Calculated properties

With PBEsol, we obtain for Ru₃NaCsAs₃ (space group #99) an E_form of -0.4 eV/atom.

With r²SCAN, we obtain for Li2CdCl4 (space group Imma) an E_form of -1.8 eV/atom.

Calculations on ScSrSb (space group #139) with r2SCAN+rVV10 yield an E_form of -1.0 eV/atom.

With r²SCAN, we obtain for NaSbF₆ (space group #148) an E_form of -2.7 eV/atom. Experimentally, NaSbF6 (Fm-3m) has a formation enthalpy of -2060 kJ/mol (298 K).

Calculations on ReW₃SiP₅ (space group #8) with r²SCAN yield an E_form of -0.3 eV/atom.

With r²SCAN, we obtain for Ba3MgS3Br2 (space group P63/mcm) an E_form of -2.2 eV/atom.

Calculations on Ni₄ThLa (space group #129) with r²SCAN yield an E_form of -0.3 eV/atom.

With r²SCAN, we obtain for Al₄GaMo (space group #20) an E_form of -0.2 eV/atom.